We ran PBEsol on Sn2Si4GeC [No. 6] (at a pressure of 3 GPa) and found that its theoretical VBM–CBM gap is 0.00 eV.